| compound | symmetry | system | theory | result |
|---|---|---|---|---|
| CsScGeBr₆ | P312 | at 1 gigapascals | DSH | calculated E_gap 5.24 eV |
| HgO2 | Pa-3 | - | PBEsol | calculated E_gap 0.00 eV |
| HgCdSe2 | Cm | - | r²SCAN0 | cell volume per atom 28.7 Å^3/atom |
| In3Ga2AsP4 | R3m | - | PBEsol | G_Hill 36.08 GPa; Hill Young's modulus E_H 92.13 GPa; C11 120.5 GPa; C12 42.99 GPa; C13 38.41 GPa; C33 138.7 GPa |
| Ti₄Si₃Pt | Cmmm | - | r²SCAN | formation enthalpy -0.70 eV per atom |
| SnZn₄Se₅ | Imm2 | ε_biax = -0.5% in the (001) plane | HSE06 | calculated E_gap 1.40 eV |
| Ba₄P₂O | Cmce | ε_biax = +1% in the (001) plane | B1WC | calculated E_gap 1.67 eV |
| CaZn₃Au₄ | P4/mmm | - | HSE06 | DOS within ~0.2 eV of E_F 0.253 states/eV per atom |
| ScSb₃STe₅ | R3m | - | HSE06 | calculated E_gap 0.71 eV |
| Na₃InI₆ | R3̄ | - | RS-DDH | calculated E_gap 3.21 eV |
| ordered IrGa₀.₅Al₀.₅ | P4/mmm | with the lattice vectors of Co₂GaAl | LDA | DOS within ~0.2 eV of E_F 0.233 states/eV per atom; Fermi velocity averaged over the Fermi surface 4.360 10⁵ m/s |
| Ti₆Ru₂CoNiCu₂ | I4mm | - | PBEsol | DOS within ~0.4 eV of E_F 0.956 states/eV per atom; G_Hill 60.54 GPa; Hill Young's modulus E_H 163.6 GPa; maximum zone-centre vibrational frequency of the computational cell 302.5 1/cm; ν_H 0.351; longitudinal wave speed c_L in a polycrystal 5.961 km s⁻¹ |